First-principles data

formula; space group; case; method; remark; result
Li3Sr2Sn5; Ibam; (211) surface; DFT (r2SCAN); perhaps lowered by a distortion; surface energy 0.51 J/m2
Hf3CN2; Immm, No. 71; single copper impurity atom; DFT (r2SCAN); -; "heat of solution of Cu 1.75 eV; heat of solution of Cu at saturation 1.75 eV; change of volume by one atom of Cu -0.3 Å³; excess of the heat at saturation over that from the element 0.00 eV"
Nb7Al9; P4/mmm; (101) surface, slab: large; DFT (r2SCAN); -; "adsorption energy of Cl by r2SCAN -2.08 eV; adsorption energy of OH by r2SCAN -1.82 eV; adsorption energy of Cl less that of OH by r2SCAN -0.268 eV"
CuTi16Sn3O40; P1, No. 1; -; HSEsol; -; volume 10.4 Å³/atom
NiGa35N36; P3m1, No. 156; -; DFT (r2SCAN); -; net magnetic moment 0.00 μB/atom
B1 MgS; -; -; r2SCAN+rVV10; -; "shear modulus 59 GPa; Young's modulus 143 GPa"
beta-NaFeO2-type CdGeN2; -; -; r2SCAN, with the LDA for the positron; -; positron lifetime in the perfect crystal 161 ps
RbRuS2; C2/c, No. 15; -; hybrid DFT (HSE06); -; theoretical band gap 1.03 eV
CuPt15Se16; Fmmm, No. 69; -; DFT (r2SCAN); -; theoretical band gap 0.00 eV
SrMg24Zn7S32; P-43m; -; r2SCANh; -; formation energy -1.53 eV/atom
In2AlP3; I-4m2, No. 119; -; hybrid DFT (HSE06); -; volume 23.8 Å³/atom
Li2CdSnTe4(101) surface; I-4, No. 82; -; r2SCAN+rVV10; may be polar; surface energy 0.42 J/m2
zincite (ZnO); -; -; an optimally tuned hybrid (PBE-based); -; "tuned share of exact exchange at short range 26.9 %; spread of the Wannier function that it's tuned on 0.98 Å²"
Ta4MoAs4; I4/m, No. 87; -; DFT (r2SCAN); -; formation energy -0.58 eV/atom
CoPt15Se16; Fmmm; -; r2SCANh; -; volume 21.4 Å³/atom
Ag8InGa7O16; C2/m, No. 12; -; r2SCANh; -; theoretical band gap 1.78 eV